{"compound": "anticotunnite Li2O", "system": "-1.2% isotropic strain within the (001) plane", "method": "r2SCAN+D3(BJ)-ATM", "calculated bandgap energy [eV]": 6.93, "lab value": "unstrained Li2O (Fm-3m): band gap = 8.0 eV (single crystal)"}
{"compound": "ordered Ga0.5Al0.5N", "space_group": "P3m1", "method": "DD-RSH-CAM", "calculated bandgap energy [eV]": 4.81}
{"compound": "CdNaS2Tl", "space_group": "C2/m", "method": "BEEF-vdW", "calculated bandgap energy [eV]": 1.35}
{"compound": "CsCuO2", "space_group": "Cmcm", "method": "DD-r2SCANH", "calculated bandgap energy [eV]": 4.31}
{"compound": "Ag3NbSe2Te2", "space_group": "Cmm2", "method": "GW (G0W0@r2SCAN)", "calculated bandgap energy [eV]": 2.05}
{"compound": "Y6TeO12", "space_group": "R-3", "method": "evGW0@PBEsol", "calculated bandgap energy [eV]": 5.32}
{"compound": "BaMg2S3", "space_group": "Immm", "method": "rMS-RPBEl", "calculated bandgap energy [eV]": 2.48}
{"compound": "IrRhTaZn", "space_group": "Imm2", "method": "vdW-DF2", "calculated bandgap energy [eV]": 0.00}
{"compound": "Bi6Ga5In", "space_group": "P3m1", "system": "-3% (0001) biaxial strain, out-of-plane dimension fixed", "method": "HSE06", "calculated bandgap energy [eV]": 0.00}
{"compound": "ordered Ge0.4Si0.6", "space_group": "R3m", "method": "optPBE-vdW", "calculated bandgap energy [eV]": 0.67}
{"compound": "Pd3O8", "space_group": "R-3", "system": "on the lattice of Ni3O8", "method": "HSE06", "calculated bandgap energy [eV]": 0.00}
{"compound": "ordered Al0.5Ga0.5NbO4", "space_group": "Cm", "method": "HSE06", "calculated bandgap energy [eV]": 5.04}
{"compound": "Ba4O3Te", "space_group": "Pm-3m", "method": "HSE06", "calculated bandgap energy [eV]": 2.73}
{"compound": "CaIn2O4", "space_group": "Fd-3m", "method": "DSH+SOC", "calculated bandgap energy [eV]": 4.90, "lab value": "CaIn2O4 (Pnma): band gap = 3.2 eV (powder, approximate, RuO2-loaded photocatalyst)"}
{"compound": "BiCa2O6Sc", "space_group": "R3", "system": "strained +2.25% in shear between [0001] and [11-20]", "method": "TASK", "calculated bandgap energy [eV]": 3.15}
{"compound": "At3BrHg2", "space_group": "Cm", "method": "r2SCAN+D4", "calculated bandgap energy [eV]": 1.71}
{"compound": "ordered Sn0.5Si3.5Ge3C", "space_group": "Imm2", "method": "SG4", "calculated bandgap energy [eV]": 0.00}
{"compound": "Cl2HK", "space_group": "R-3m", "method": "DD-r2SCANH", "calculated bandgap energy [eV]": 9.22}
{"compound": "H2SeTeY2", "space_group": "P-6m2", "method": "HISS", "calculated bandgap energy [eV]": 2.65}
{"compound": "PtS4Sn", "space_group": "P-3m1", "system": "[1-100] axis strained uniaxially by +3%", "method": "SCAN0", "calculated bandgap energy [eV]": 2.20}
{"compound": "Na2NiZnO4", "space_group": "P2/m", "system": "+1.2% uniaxial strain along [100]", "method": "AM05", "calculated bandgap energy [eV]": 0.00}
{"compound": "CuLaMgZn", "space_group": "Imm2", "method": "HSE06", "calculated bandgap energy [eV]": 0.00}
{"compound": "AsBaCu", "space_group": "P-6m2", "method": "vdW-DF2", "calculated bandgap energy [eV]": 0.00}
{"compound": "ordered CaOBr0.5Cl0.5", "space_group": "C2/m", "method": "DD-RSH-CAM", "calculated bandgap energy [eV]": 7.32}
{"compound": "AuZn2AlTe4", "space_group": "I-42m", "method": "r2SCAN", "calculated bandgap energy [eV]": 1.24}
{"compound": "Ca2NiPdZn", "space_group": "Imm2", "system": "under 10 GPa", "method": "HSE12", "calculated bandgap energy [eV]": 0.00}
{"compound": "CGeV2 MAX phase", "system": "strained +3.38% in shear between [1-100] and [11-20]", "method": "MS-PBEl", "calculated bandgap energy [eV]": 0.00, "lab value": "unstrained CGeV2 (MAX phase, P63/mmc): band gap = 0 eV (a metal, no gap)"}
{"compound": "La2PSe", "space_group": "P4/mmm", "method": "optPBE-vdW", "calculated bandgap energy [eV]": 0.00}
{"compound": "CsI3K2", "space_group": "P-3m1", "system": "constrained to the RbK2I3 lattice", "method": "LDA", "calculated bandgap energy [eV]": 3.59}
{"compound": "Pb4O2F2IBr", "space_group": "Cmm2", "method": "HSE06", "calculated bandgap energy [eV]": 3.12}
{"compound": "AuLaSb", "space_group": "P3m1", "method": "BEEF-vdW", "calculated bandgap energy [eV]": 0.00}
{"compound": "CGe4", "space_group": "R3m", "system": "+1% isotropic strain within the (0001) plane", "method": "AM05", "calculated bandgap energy [eV]": 0.00}